Simulation summary

compound & symmetry & system & theory & remark & result \\
\hline
CNNb2 & P3m1, #156 & substitutional tantalum on the niobium site (site 1 of 6), dopant: Ta, 16.7% & SCAN & - & mean density of states in a window of roughly ±0.4 eV centred on EF 0.378 states/eV per atom \\
GaAlO3 & - & (100) film, about 12 Å thick (on the ordered crystal's own axes), with Sc for the outermost Al & PBE & - & theoretical bandgap energy 3.57 eV \\
Li2N2Sn & P-3m1, #164 & (11-20) surface plane, 8.1 Å thin film & HSE06 & - & valence band maximum below the vacuum level 4.97 eV \\
chalcopyrite CuGaTe2 & - & (110) surface plane, 4.3 Å thin film & r²SCAN & doubtful: it includes the strain energy of another functional's geometry & surface energy 0.32 J/m^2 \\
Na2O4SnZn & C2/m, #12 & (010) surface plane, 7.9 Å thin film & PBEsol+D3 & - & theoretical bandgap energy 0.62 eV \\
Ag2GaLi & Fm-3m, #225 & substitutional cadmium on the silver site, 1 out of 16 & LDA & - & mean density of states in a window of roughly ±0.4 eV centred on EF 0.268 states/eV per atom \\
GaHf2 & I4/mcm, #140 & - & PW91 & - & mean density of states in a window of roughly ±0.4 eV centred on EF 0.933 states/eV per atom \\
NbOSe & P63mc & sheet, 1 layer & LDA & - & formation energy from the elements -1.66 eV/atom \\